| crystal | system | functional | remark | adsorption energy (negative if bound) [eV] |
|---|---|---|---|---|
| CH3 bound to hydroxylated α-Al2O3(0001), areal density of bridging OH 15.3/nm² | coverage 0.73 per nm², intact | rev-vdW-DF2//r2SCAN+rVV10 | not checked against measurements | -0.21 |